First-principles data

With r²SCAN molecular dynamics, we obtain for one impact of a neutral 25 eV Xe atom on (100)-oriented Si slab with a 2×1 reconstruction and every dimer atom singly terminated by Cl (incident along the normal, on a line that passes 1.91 Å from Si 1.2 Å below the top and 0.14 Å from Si 2.5 Å below the top, slab at 0 K, depths below the host's highest atom, negative above it) (remark: one trajectory, not a mean) a potential energy change at 576.7 fs of 14.04 eV.